DFT results

1. amorphous SiO<sub>2</sub> with 4.1×10¹⁴ OH/cm², bis(ethylbenzene)molybdenum adsorbed on a full inhibitor layer of acetic acid (bound by AcOH + OH* → C2H3O2* + H2O; 3.4 per nm²), less one molecule per cell,, supercell area 1.45 nm², p<sub>gas</sub> = 10 Pa: transition-state theory on HSE06-D3(BJ)//r2SCAN+rVV10 (remark: not checked against measurements; a structure isn't fully relaxed; one patch of a glass that a learned potential made; the slab has a lower form; with estimated vibrations) log10 of the equilibrium fractional coverage by the intact molecule, ignoring reactions (250 °C) -8.5